Calculations on Mn1 Nb7 in I4/mmm, tetragonal with PET-OMat-S (machine-learned potential) yield a C44 of 6.25 GPa and a Poisson's ratio (Hill) of 0.457.

Calculations on As1 Li1 S1 Se1 in Cm, monoclinic with SCAN (remark: doubtful) yield a me* of 0.12 m_e.